{"formula": "SiC", "sg": "P63mc", "case": "Ta on Si's site at the C core of the basal 30° Shockley partial, 4H polytype, Burgers vector 1/3⟨1-100⟩, line along ⟨11-20⟩, glide plane (0001), core structure: glide set, with its core atoms paired along the line, one defect per 12.3 Å of line", "xc": "r2SCAN", "remark": "this method missed its lab check in Si", "E_b to the dislocation (q = +1, E_b > 0 attractive) [eV]": 0.79, "E_b to the dislocation (q = 0, E_b > 0 attractive) [eV]": 1.90}
{"formula": "Si", "sg": "Fd-3m", "case": "Be on Si's site at the 30° Shockley partial, Burgers vector 1/6⟨112⟩, line along ⟨110⟩, glide plane (111), core structure: glide set, with its core atoms paired along the line, one defect per 15.4 Å of line", "xc": "dielectric-dependent r²SCAN hybrid on r²SCAN geometries", "remark": "the same calculation in r2SCAN missed its lab check", "dislocation binding energy with the Fermi level at the middle of the band gap, positive if attractive, defect charge -2 in the bulk and -1 at the dislocation core [eV]": 0.45}
{"formula": "GaAs (gallium arsenide)", "sg": "F-43m", "case": "C_Ga at the Ga core of the Frank partial bounding an intrinsic stacking fault, Burgers vector 1/3⟨111⟩, line along ⟨110⟩, fault plane (111), lowest core structure found, one defect per 16.0 Å of line", "xc": "r2SCAN", "remark": "this method missed its lab check in Si; includes the potential of a charged line, which depends on the cell", "E_b to the dislocation (E_b > 0 attractive), E_F − E_VBM = 0.09 eV [eV]": 1.40, "E_b to the dislocation (E_b > 0 attractive), E_F − E_VBM = 0.85 eV [eV]": 2.57}